Simulation summary

* Cl substituting for Ru at the Σ7 (321)[-111] symmetric tilt grain boundary in CsCl-type RuAl, substitutional at a Ru site 2.1 Å from the GB plane, one solute per 1.00 nm²: r²SCAN (remark: not checked against measurements) solute binding energy relative to a substitutional site in bulk RuAl, negative if bound -1.10 eV